DFT results

| compound | symmetry | case | method | result |
|---|---|---|---|---|
| Nb1 Se3 Ta1 | P21/m | - | r2SCAN+rVV10 | bulk modulus K 81 GPa |
| Re1 Ti2 | P-3m1 | - | r²SCAN | volume per atom 15.7 Å3/atom |
| Ba1 Ge2 Pd1 | Pmmn | - | r²SCAN | bulk modulus K 58 GPa |
| Sc5Al3 | C2/m | (110) surface | r²SCAN | surface energy σ 1.35 J/m2 |
| In2 N3 Zr5 | R-3m | - | r²SCAN | electrical resistivity of a square nanowire 8 nm wide at 300 K (r2SCAN, with any SOC correction) 86.0 uOhm cm; τ_Drude (300 K, r2SCAN, SOC-corrected where applicable) 9.7 fs; r2SCAN Ziman electron-phonon resistivity at 77 K, SOC-corrected where applicable 7.40 uOhm cm; bare plasma frequency from the r2SCAN functional, after any correction for spin-orbit effects 2.81 eV; r2SCAN phonon-limited temperature coefficient of resistivity α at 300 K with any correction for spin-orbit coupling 0.405 % per K; ratio of the resistivity along the least conductive direction to that along the most conductive 1.22 |
| phi-Mn3Al10 | - | - | r²SCAN | shear modulus μ 70 GPa; Young's modulus E 171 GPa |
| ε-ferric oxyhydroxide | - | - | r2SCAN+U | net spin moment 0.00 μ_B/atom |
| Hg2 P4 Si1 Sn1 | I-4 | - | HSE | theoretical minimum direct band gap 1.18 eV |